Calculated properties

Q: What does HSE06 hybrid DFT give for a gallium dopant on an indium site (GaIn) (site 2 of 3) in monoclinic In5Se6 [C2/m] (substitution level 1/15)?
A: The substitution energy E_sub is 0.4 eV.